| Compound | Space group | Functional | Remark | top zone-centre optical mode [cm-1] |
|---|---|---|---|---|
| CuPSe | No. 62 | GGA-PBEsol | without LO-TO splitting | 421 |